r²SCAN+rVV10 run on Y₂PrTl₃Te₆ (#12) finished: electron mass (along a) = 0.42 m_e, electron mass (along b) = 0.46 m_e, electron mass (normal to the ab plane) = 4.2 m_e
r²SCAN+U run on MnNa₂GeO₄ (#7) finished: electron mass (along b) = 0.41 m_e, electron mass (along a) = 0.42 m_e, electron mass (normal to the ab plane) = 0.43 m_e
r²SCAN+rVV10 run on GaNa₃Se₃ (#14) finished: electron mass (along b) = 0.25 m_e, electron mass (at 23° from a) = 0.25 m_e, electron mass (at 23° from the normal to the ab plane) = 0.28 m_e
DFT (r2SCAN) run on Zr₂AgF₁₁ (#72) finished: electron mass (along c) = 1.8 m_e, electron mass (along b) = 9.5 m_e